Simulation summary

## MgZn7S5Se3 (P3m1)
PBEsol results
remark: without LO-TO splitting
highest optical phonon frequency at Γ: 390 cm^-1

## MoVRuC (P-3m1)
r²SCAN+SOC results
cell volume per atom: 12.1 A^3/atom